- K$_{3}$NaTh$_{2}$O$_{6}$ (C2/c, #15), point defect $\mathrm{v_{O}}$, site 8f at 0.15 0.27 0.65, in the growth that favours it most: r2SCAN with HSE06 band edges (remark: further charges may be stable) E$_{form}$ at the VBM (q = +2) -4.02 eV, E$_{form}$ at the VBM (q = +1) -1.61 eV, E$_{form}$ at the VBM (q = 0) 2.46 eV
- CaV$_{4}$O$_{9}$ (P4/n, #85), (001) surface, terminated by Ca over 4 O and 4 V: r2SCAN+U local moment on the vanadium atoms nearest the surface 0.70 μB